DFT results

With PBEsol ΔSCF on HSE06 geometries, we obtain for an O atom (bonded to 1 Al at 1.88 Å, 1 Ga at 1.90 Å and 2 Zn at 2.01 to 2.06 Å; 0.2 Å into the amorphous Al2O3 from the interface) in a stack of a-Al2O3/a-InGaZn4O7 stack (remark: atoms' shifts narrowly missed their lab check; one small model of the interface) an O 1s binding energy shift relative to the average inside the amorphous Al2O3 of 0.39 eV, an O 1s binding-energy shift in the initial-state approximation, referenced to the mean line inside the amorphous Al2O3 layer of 1.17 eV and a total minus initial-state O 1s core-level shift (both relative to the mean line inside the amorphous Al2O3) of -0.78 eV.